{"compound": "OH-terminated amorphous HfO₂ (6.7 OH nm⁻²)", "system": "MoCl5 adsorbed on a full inhibitor layer of bis(dimethylamino)dimethylsilane (bound by SiMe2(NMe2)2 + H* → SiC4H12N* + C2H7N; 1.7 per nm²), less one molecule per cell,, 1.19 nm² supercell", "method": "r2SCAN+rVV10", "remark": "its electronic state is in doubt; one patch of a glass that a learned potential made", "shortest distance from the molecule's Cl to the surface's H [angstrom]": 2.33, "shortest distance from the molecule's Cl to the surface's Hf [angstrom]": 3.02, "height of the precursor Mo atom above the topmost heavy atom of the undisturbed layer [angstrom]": -2.2, "net molecular charge in the adsorbed state (Bader partitioning) [e]": -0.27}